DFT results

Compound & Space group & System & Method & Lowest zone-center optical phonon frequency (negative if imaginary) [1/cm] \\
\hline
NaDyS2 & R-3m & +2% biaxial strain in the (11-20) plane & DFT-PBEsol & 105.6 \\